AuP [Imma] was studied in DFT-HSE06, where its theoretical min. direct gap equals 1.29 eV.